Calculated properties

When K substituting for Ba (K_Ba) in Ba1 O3 Sr2 in Immm (defect formation energy minimized over growth conditions) is calculated with r2SCAN with HSE06 band edges, the defect formation energy at mid-gap is -0.75 eV. When O2 Ta1 in I41/a is calculated with r2SCAN + SOC (remark: The undoped crystal's own electrons and holes change the coefficient by 10 μV/K or more up to 10¹⁹ per cm³ at 600 K and up to 10²⁰ at 900 K, and the second set's often at heavier doping and lower temperature too. Those values, of which some even have their sign reversed, hang on the gap, and on giving electrons and holes the same relaxation time. r2SCAN usually makes a gap too narrow. HSE06 gives these bands a gap of 1.32 eV; The holes are so heavy that they may hop rather than move in bands, which the calculation assumes), the relaxation-time-normalized electrical conductivity of the undoped crystal at room temperature is 1.3e-05 ×10¹⁸ per Ω m s, the relaxation-time-normalized electrical conductivity of the undoped crystal at 600 K is 0.022 ×10¹⁸ per Ω m s and the relaxation-time-normalized electrical conductivity of the undoped crystal at 900 K is 0.32 ×10¹⁸ per Ω m s. We ran r2SCAN + SOC on La3FeGa5 in P-62m and found that its MAE per unit volume is 0.048 MJ/m³ and its magnetic anisotropy ΔE is 0.060 meV per magnetic atom. We ran r2SCAN + SOC on FeIr in I41/amd and found that its orbital moment μ_L of Fe for spins parallel to [0 1 −0.60] is 0.091 μB, its orbital moment μ_L of Ir for spins parallel to [0 1 −0.60] is 0.058 μB and its iridium orbital moment m_orb for S ∥ a is 0.036 μB. When Ti2NiIr in Fmmm is calculated with DFT-r2SCAN, the electric field gradient V_zz at Ir is 3.75 ×10²¹ V/m², the asymmetry parameter η of the Ir EFG tensor is 0.45, the Ir quadrupolar coupling constant C_Q (absolute value) is 74.1 MHz and the position of the highest-frequency peak in the iridium NQR spectrum is 38.3 MHz. We ran DFT-r2SCAN on the 197Au Mössbauer effect in Au1 Ca1 La1 Si3 in Fmmm and found that its Au quadrupole splitting is 3.33 mm/s, its electric field gradient V_zz at Au is 31.3 ×10²¹ V/m² and its asymmetry parameter η of the Au EFG tensor is 0.13. We ran r2SCAN+rVV10 on Ni1 Pd2 Sr8 in C2/m and found that its electric field gradient V_zz at Ni is 1.62 ×10²¹ V/m², its asymmetry parameter η of the Ni EFG tensor is 0.87, its Ni quadrupolar coupling constant C_Q (absolute value) is 6.33 MHz, its position of the highest-frequency peak in the nickel NQR spectrum is 3.54 MHz, its electric field gradient V_zz at Pd is 6.37 ×10²¹ V/m² and its asymmetry parameter η of the Pd EFG tensor is 0.51. When interstitial Ba in hexagonal BaTiO3 in P63/mmc is calculated with r2SCAN with HSE06 band edges (remark: The perfect crystal gains by a distortion that a defect or a carrier set off in another calculation, so it is probably unstable at 0 K, and these numbers are for the undistorted form), the transition level ε(2+/1+) measured from the VBM is 3.04 eV and the transition level ε(2+/1+) measured down from the CBM is 0.27 eV.